Computed values

crystal  system  functional  remark  mean ICOHP of the intact back bonds to Si before the modification (surface Si bonded to 1 H of the added atoms) [eV]  mean ICOHP of the intact back bonds to Si after the modification (surface Si bonded to 1 H of the added atoms) [eV]
silicon (110) surface, fully hydrogen-terminated with one H per top Si atom, after adsorbing 1.6 H per nm²  1.25 nm² cell  r2SCAN+rVV10  a rebuilt layer, which a real surface needn't reach; from a provisional projection  -5.55  -5.57